First-principles data

Task: estimate the r²SCAN result for Ta5Zn [P-62m].
Answer: ρλ product along [001] 9.223 10⁻¹⁶ Ω m²